DFT results

When Cu3VS3Se (R3m) (-0.75% uniaxial strain along [11-20]) is calculated with r²SCAN+SOC, the mean atomic volume is 19.9 A^3/atom. We ran HSEsol on IrNi2ZnB (P4/mmm) and found that its mean atomic volume is 11.4 A^3/atom. When orthorhombic ZnRuLa4 (Cmmm, #65) is calculated with vdW-DF, the formation energy from the elements is -0.11 eV atom⁻¹. We ran HSE on hexagonal LuKO2 (P63/mmc, #194) (+2.25% shear strain between [1-100] and [11-20]) and found that its nearest-neighbor distance averaged over all atoms is 2.376 angstrom, its minimum first-shell distance around Lu is 2.249 angstrom and its longest Lu–neighbour distance in the first coordination sphere is 2.274 angstrom.